Computed values

According to GLLB-SC, Zn4S3Se (P3m1) has an electron effective mass m* of 0.19 mₑ. According to PBEsol, half-Heusler TaFeSb (F-43m) has an electron effective mass m* of 0.34 mₑ. According to GFN1-xTB (tight binding), W3MoS2Se6 (Pm) (+1.5% uniaxial strain along [010]) (remark: doubtful) has an electron effective mass m* of 0.83 mₑ. At the RPBE level, Ga5AlN6 (Cm) (+4.5% biaxial strain in the (100) plane) shows an electron effective mass m* of 0.14 mₑ. According to r2SCAN+rVV10, Sr2TiZrO6 (P4/mmm) has an electron effective mass m* of 0.65 mₑ. At the PBEsol+D3 level, Al3PAsSb (P3m1) shows an electron effective mass m* of 0.33 mₑ. At the PBE level, Ge3Si7 (R3m) shows an electron effective mass m* of 0.28 mₑ. At the r2SCAN level, OsSb2 (Pnnm) (+2% uniaxial strain along [100], other dimensions held) shows an electron effective mass m* of 0.64 mₑ. According to r2SCAN, double perovskite Rb2AgSbCl6 has an electron effective mass m* of 0.36 mₑ. At the GLLB-SC level, SnGe3Se2S2 (Pm) (+3% biaxial strain in the (001) plane, other dimensions held) (remark: doubtful) shows an electron effective mass m* of 0.32 mₑ. According to PBEsol, ScSi2NbO8 (I-4m2) (-3.6% biaxial strain in the (110) plane) has an electron effective mass m* of 1.49 mₑ. At the LDA level, Ge7Si3 (R3m) (at 2 GPa) shows an electron effective mass m* of 0.24 mₑ.